First-principles data

Crystal & Symmetry & Case & Method & Computed ε(lowest unoccupied) − ε(highest occupied) [eV] \\
\hline
Ge13Si & R3 & neutral germanium vacancy defect (VGe) (site 2 of 5), 42-atom host supercell & GAM & 0.000 \\